Calculated properties

r2SCAN+rVV10 predicts that the band of the torsion of OH bonded to Si (mixed with the bend of OH bonded to Hf; one mode per cell) at the reacting site after the step Hf-O-H* + Ti(OMe)4 → Hf-O-Ti(OMe)3* + MeOH (earlier: HfCl4 binds at O-H and loses Cl as HCl, then H2O replaces the grafted group's Cl with OH, releasing HCl (three times)) on α-cristobalite SiO$_2$(101) surface with 4.9 single silanol groups per nm² (1.6 nm² per periodic cell) (remark: not checked against measurements; the product may have lower forms) has an I$_{IR}$ per cell (E ⊥ surface) of 1.9 km/mol.